DFT results

Si(100)-(2×1):H with one H bonded to each Si of every dimer, band of the antisymmetric C-H stretch of CH3 bonded to C (2 modes per cell) at the reacting site after the step Si-H* + Si(nPr)Cl3 → Si-Si(nPr)Cl2* + HCl, simulation cell of 1.2 nm² | DFT-PBEsol (remark: the product may have lower forms) | intensity-weighted band centre (harmonic) 3020 1/cm
magnesia, B-H pair (B_Mg–H_i), charge 0, C3v symmetry, local vibrational mode: the highest of 4, mainly a stretch of B-H | PBEsol at r2SCAN's lattice | harm. freq. 2916 1/cm